Calculations on Fm-3m RbBr(110) on Fd-3m Si(110), fit 3 with r2SCAN+rVV10 with HSE06 band edges yield an E_v(RbBr) - E_v(Si) of -3.18 eV and an E_c(RbBr) - E_c(Si) of 1.06 eV.
With r2SCAN+rVV10 with HSE06 band edges, we obtain for cubic GeTe(111)/cubic AlSb(111)A, lattice match 4 an E_v(GeTe) - E_v(AlSb) of 0.676 eV and an E_c(GeTe) - E_c(AlSb) of -0.597 eV.
With r2SCAN+rVV10 with HSE06 band edges, we obtain for cubic Si(100)/orthorhombic BaNb₂O₆(021) an E_v(Si) - E_v(BaNb₂O₆) of 3.12 eV and an E_c(Si) - E_c(BaNb₂O₆) of -0.102 eV.
Calculations on F-43m SiC(110) on I4/mmm Ca4As2O(001), fit 2 with r2SCAN+rVV10 with HSE06 band edges yield an E_v(SiC) - E_v(Ca₄As₂O) of -1.27 eV and an E_c(SiC) - E_c(Ca₄As₂O) of -0.907 eV.
With r2SCAN+rVV10 with HSE06 band edges, we obtain for R-3c Ga2O3(01-12) on 4H SiC(11-20) an E_v(Ga₂O₃) - E_v(SiC) of -2.31 eV and an E_c(Ga₂O₃) - E_c(SiC) of -0.820 eV.
Calculations on α-BiTaO₄(010)/TiO₂(101) (I4₁/amd) with r2SCAN+rVV10 with HSE06 band edges yield an E_v(BiTaO₄) - E_v(TiO₂) of 2.26 eV and an E_c(BiTaO₄) - E_c(TiO₂) of 2.89 eV.
With r2SCAN+rVV10 with HSE06 band edges, we obtain for Pca21 ZrO2(100) on C2/c BiVO4(010) an E_v(ZrO₂) - E_v(BiVO₄) of -0.758 eV and an E_c(ZrO₂) - E_c(BiVO₄) of 1.60 eV.
Calculations on R-3m KLaS2(10-14) on R-3m KNdS2(10-14) with r2SCAN+rVV10 with HSE06 band edges (remark: 4f levels left out) yield an E_v(KLaS₂) - E_v(KNdS₂) of -0.162 eV and an E_c(KLaS₂) - E_c(KNdS₂) of 0.211 eV.
With r2SCAN+rVV10 with HSE06 band edges, we obtain for orthorhombic BaSi₂O₅(100)/hexagonal MoSe₂(0001) an E_v(BaSi₂O₅) - E_v(MoSe₂) of -0.705 eV and an E_c(BaSi₂O₅) - E_c(MoSe₂) of 4.57 eV.
With r2SCAN+rVV10 with HSE06 band edges, we obtain for tetragonal ZnF₂(100)/rhombohedral Al₂O₃(011̄2) an E_v(ZnF₂) - E_v(Al₂O₃) of -0.860 eV and an E_c(ZnF₂) - E_c(Al₂O₃) of -2.90 eV.
Calculations on cubic ZnAl₂O₄(111)/hexagonal GaN(112̄0) with r2SCAN+rVV10 with HSE06 band edges yield an E_v(ZnAl₂O₄) - E_v(GaN) of -0.704 eV and an E_c(ZnAl₂O₄) - E_c(GaN) of 2.14 eV.
Calculations on P4/nmm WO3(001) on Fd-3m Si(110), fit 2 with r2SCAN+rVV10 with HSE06 band edges yield an E_v(WO₃) - E_v(Si) of -2.14 eV and an E_c(WO₃) - E_c(Si) of -1.59 eV.
With r2SCAN+rVV10 with HSE06 band edges, we obtain for monoclinic La₂Si₂O₇(011)/perovskite NdGaO₃(100) (remark: 4f levels left out) an E_v(La₂Si₂O₇) - E_v(NdGaO₃) of -0.284 eV and an E_c(La₂Si₂O₇) - E_c(NdGaO₃) of 0.989 eV.
With r2SCAN+rVV10 with HSE06 band edges, we obtain for trigonal AgScSe₂(101̄2)/rhombohedral LaCuO₂(112̄0), lattice match 2 an E_v(AgScSe₂) - E_v(LaCuO₂) of 1.65 eV and an E_c(AgScSe₂) - E_c(LaCuO₂) of -0.812 eV.
Calculations on Pnnm OsAs2(010) on Pn-3m Cu2O(111) with r2SCAN+rVV10 with HSE06 band edges yield an E_v(OsAs₂) - E_v(Cu₂O) of 0.170 eV and an E_c(OsAs₂) - E_c(Cu₂O) of -0.528 eV.
Calculations on rhombohedral LaAlO₃(112̄0)/cubic SrTiO₃(110), lattice match 2 with r2SCAN+rVV10 with HSE06 band edges yield an E_v(LaAlO₃) - E_v(SrTiO₃) of -0.140 eV and an E_c(LaAlO₃) - E_c(SrTiO₃) of 1.77 eV. When the interface of SrTiO3 with LaAlO3 is measured, the valence band offset is 0.15 eV (LaAlO3's edge is the higher).
With r2SCAN+rVV10 with HSE06 band edges, we obtain for cubic GaAs(110)/NaCl-type LuN(100) an E_v(GaAs) - E_v(LuN) of -0.815 eV and an E_c(GaAs) - E_c(LuN) of -0.573 eV.
With r2SCAN+rVV10 with HSE06 band edges, we obtain for P42/mmc PtS(100) on Pnma SrZnO2(101) an E_v(PtS) - E_v(SrZnO₂) of 1.78 eV and an E_c(PtS) - E_c(SrZnO₂) of -0.511 eV.
Calculations on R-3m RbLaO2(0001) on P63/mmc WS2(0001) with r2SCAN+rVV10 with HSE06 band edges yield an E_v(RbLaO₂) - E_v(WS₂) of 0.513 eV and an E_c(RbLaO₂) - E_c(WS₂) of 3.75 eV.
With r2SCAN+rVV10 with HSE06 band edges, we obtain for hexagonal MnTe(101̄2)/rhombohedral Al₂O₃(0001), lattice match 2 an E_v(MnTe) - E_v(Al₂O₃) of 3.42 eV and an E_c(MnTe) - E_c(Al₂O₃) of -3.71 eV.
With r2SCAN+rVV10 with HSE06 band edges, we obtain for tetragonal NaMgAs(101)/tetragonal AlInP₂(100) [zincblende (110)], lattice match 2 an E_v(NaMgAs) - E_v(AlInP₂) of 0.0488 eV and an E_c(NaMgAs) - E_c(AlInP₂) of -0.382 eV.
With r2SCAN+rVV10 with HSE06 band edges, we obtain for orthorhombic RbO(001)/orthorhombic CaZrO₃(010), lattice match 2 an E_v(RbO) - E_v(CaZrO₃) of 4.77 eV and an E_c(RbO) - E_c(CaZrO₃) of 2.63 eV.
Calculations on rhombohedral NaTmS₂(101̄4)/cubic KMgF₃(100) with r2SCAN+rVV10 with HSE06 band edges (remark: 4f levels left out) yield an E_v(NaTmS₂) - E_v(KMgF₃) of 4.40 eV and an E_c(NaTmS₂) - E_c(KMgF₃) of -2.23 eV.
With r2SCAN+rVV10 with HSE06 band edges, we obtain for pyrochlore Ca₂Ta₂O₇(110)/cubic HfO₂(110) an E_v(Ca₂Ta₂O₇) - E_v(HfO₂) of 0.691 eV and an E_c(Ca₂Ta₂O₇) - E_c(HfO₂) of -1.03 eV.